Q: What does r2SCAN give for an interstitial Li atom next to S substituting for O in monoclinic Ga2O3 (remark: S_O–Li_i(+5) may not be converged)?
A: The transition level above valence band (+5/+3) is -0.06 eV.

Q: What does r²SCAN+U give for a (100) slab of F3OW (No. 19) (outermost layer F (out of OF), subsurface F, F, W, O (out of OF), OF, W, F, F, F, F, W, OF and OF, from the bulk band edges)?
A: The ionization potential is 8.22 eV.

Task: estimate the r2SCAN result for a random alloy of Gd1.25Y0.75Ti2O7 (Fd-3m).
Answer: formation energy -3.61 eV/atom

Q: What does r²SCAN+rVV10 with HSE06 band edges give for Sr substituting for Ag in Ag2Se3Sn (No. 44)?
A: The transition level above valence band (+1/0) is 0.05 eV and the transition level below conduction band (+1/0) is 0.06 eV.

Q: What does r2SCAN give for the (10-11) surface of CaAuAs (P63/mmc) (ending in half a plane of Ca over Au)?
A: The surface energy is 0.70 J/m2.

Task: estimate the r²SCAN+rVV10 with HSE06 band edges result for an interstitial N atom in InP.
Answer: unpaired electrons (charge 0) 1 and unpaired electrons (charge -1) 0.00

Task: estimate the r²SCAN+rVV10 result for a (112) slab of Cl2Tl (No. 88) (outermost layer Cl, subsurface 2 Cl, from the bulk band edges).
Answer: ionization potential 7.45 eV

Task: estimate the r²SCAN+rVV10 result for KSnBr2F (P21/m).
Answer: layer electron affinity 2.53 eV, layer thickness between outermost nuclei 5.97 Å, layer spacing in the crystal 8.11 Å and shortest contact between layers 3.68 Å

Task: estimate the r2SCAN result for a random alloy of Cu2Hg0.25Fe0.75SiS4 (Pmn21).
Answer: mean sizes of spin moments in atomic spheres (Fe) 3.22 μB

Task: estimate the r²SCAN+rVV10 result for C26H22Ag2F14O4S2 (No. 2).
Answer: exfoliation energy 10.1 meV/Å², exfoliation energy 8 meV/atom, layer ionisation energy 5.25 eV and layer electron affinity 1.88 eV

Task: estimate the HSE06 result for an interstitial H atom in BF2KO (No. 14).
Answer: transition level above valence band (+1/-1) 4.78 eV and transition level below conduction band (+1/-1) 3.33 eV

Q: What does r²SCAN with HSE06 band edges give for Co substituting for Lu in Bi3LuO6 (No. 148) (Wyck. 3a, frac. coords. 0 0 0) (remark: further charges may be stable; Its formation energy is below zero at every Fermi level, so either the crystal takes up this defect in bulk, or a competing phase that would limit it isn't listed)?
A: The emission width at 300 K (electron capture at charge +1) is 0.45 eV.

Q: What does r2SCAN give for a (100) slab of GeLi (No. 88) (outermost layer Li, subsurface Ge, Li and Ge)?
A: The surface energy is 0.52 J/m2.

Task: estimate the r²SCAN+rVV10 with HSE06 band edges result for Ge vacancy in LaInGeS4 (P21).
Answer: emission width at 300 K (electron capture at charge -1) 0.43 eV

Task: estimate the r2SCAN result for a (100) slab of CrCs2O4 (No. 62) (outermost layer Cs, subsurface 2 O, O, Cr and O, from the bulk band edges).
Answer: electron affinity 2.72 eV

Task: estimate the r²SCAN with HSE06 band edges result for a vacant S site in Mg2S4Sn (No. 62) (Wyckoff 8d, x = 0.17, y = 0.5, z = 0.24) (remark: further charges may be stable).
Answer: zero phonon line (electron capture at charge +2) 2.13 eV, relaxation energy (electron capture at charge +2) 1.35 eV, mean phonon energy (electron capture at charge +2) 20 meV, classical barrier to nonradiative capture (electron capture at charge +2) 0.11 eV, emission peak if radiative (electron capture at charge +2) 0.78 eV and emission width at 300 K (electron capture at charge +2) 0.64 eV

Q: What does r2SCAN give for a (001) slab of Ag3MgZn4 (No. 71) (outermost layer a half-occupied layer of Zn, subsurface AgZn)?
A: The tensile surface stress averaged over directions is -2.3 N/m.

Task: estimate the r²SCAN+rVV10 with HSE06 band edges result for Pb substituting for Bi in Bi4S3Se3 (No. 26) (Wyck. 2a, frac. coords. 0 0.09 0).
Answer: transition level above valence band (+1/-1) 0.28 eV and transition level below conduction band (+1/-1) 1.40 eV

Task: estimate the r2SCAN result for a (010) slab of K2HgCl4·H2O (No. 55) (outermost layer KCl2, subsurface K).
Answer: surface energy 0.24 J/m2

Q: What does r²SCAN with HSE06 band edges give for a vacant O site in cubic perovskite GeO3Sr (remark: further charges may be stable; The perfect crystal gains by a distortion that a defect or a carrier set off in another calculation, so it is probably unstable at 0 K, and these numbers are for the undistorted form)?
A: The transition level above valence band (+2/+1) is 1.98 eV, the transition level below conduction band (+2/+1) is 0.02 eV, the transition level above valence band (+1/0) is 2.00 eV and the transition level below conduction band (+1/0) is 0.01 eV.

Task: estimate the r²SCAN with HSE06 band edges result for Li substituting for Be in zinc-blende BeS (No. 216) (at the chemical potential limit most favorable to the defect) (remark: further charges may be stable).
Answer: formation energy with Fermi level in mid gap 0.38 eV

Q: What does r2SCAN give for a (0001) slab of HKNO2P (No. 148) (outermost layer H (out of KH), subsurface O, N, P, K (out of KH) and O)?
A: The outer atoms move out from slab middle (H) is 0.01 Å.

Task: estimate the HSE06 result for a chemically disordered alloy of AlN1−xAsx (x = 0.033) (No. 186).
Answer: theoretical band gap with spin-orbit coupling 4.28 eV

Task: estimate the r²SCAN+rVV10 with HSE06 band edges result for Mg on La's site in LaMg3Bi3 (R-3) (in the growth that favours it most).
Answer: formation energy with Fermi level in mid gap 0.24 eV

Q: What does HSE06 give for Zr substituting for Hf next to W substituting for Hf in monoclinic HfO2?
A: The net spin moment (charge +2) is 0 μB, the net spin moment (charge +1) is 1 μB, the net spin moment (charge 0) is 2 μB and the net spin moment (charge -1) is 1 μB.

Q: What does HSE06 give for a vacancy of O next to a vacancy of O in HfSiO4 (I41/amd) (remark: some electrons of v_O(-3) may be the host's own)?
A: The binding energy (positive if they attract) (Fermi level at the conduction band's bottom) is -1.23 eV.

Q: What does r²SCAN with HSE06 band edges give for a vacant Ge site in skutterudite Ge3Rh2Se3 (site (0.01, 0.17, 0.84), multiplicity 18, Wyckoff letter f) (remark: further charges may be stable)?
A: The unpaired electrons (charge 0) is 0.00, the unpaired electrons (charge -1) is 1 and the unpaired electrons (charge -2) is 2.

Task: estimate the HSE06 result for C on Sb's site in TmPtSb (F-43m) (remark: 4f levels left out).
Answer: transition level above valence band (0/-1) 0.01 eV and transition level below conduction band (0/-1) 0.60 eV

Task: estimate the HSE06 result for C substituting for Si next to C substituting for Si in α-quartz O2Si (No. 154) (remark: shallow levels aren't counted).
Answer: highest stable charge 1 e

Task: estimate the r²SCAN+rVV10 with HSE06 band edges result for C on As's site in Cd2Ge2As3P (C2) (site 4c at 0.25 0.26 0.72).
Answer: transition level above valence band (0/-1) 0.02 eV and transition level below conduction band (0/-1) 0.80 eV

Task: estimate the r2SCAN result for a (011) slab of Ga3HfIr2NiZr2 (No. 38) (outermost layer Ir, subsurface Zr).
Answer: work function 4.04 eV

Q: What does HSE06 give for N on S's site in Sr3Te2S (I4/mmm)?
A: The transition level above valence band (+3/+2) is 0.06 eV, the transition level below conduction band (+3/+2) is 2.44 eV, the transition level above valence band (0/-1) is 1.11 eV and the transition level below conduction band (0/-1) is 1.40 eV.